1. Ni4Ir2GaSi [P-4m2]: r²SCAN resistivity times mean free path along worst axis 13.5 ×10⁻¹⁶ Ω m², spin polarisation of current 66 %
2. Tl2BiInCl6 [R3]: r²SCAN+rVV10 mean Bader basin volume (Tl) 33.1 Å³, mean Bader basin volume (Bi) 21.1 Å³, mean Bader basin volume (In) 28.4 Å³, mean Bader basin volume (Cl) 31.6 Å³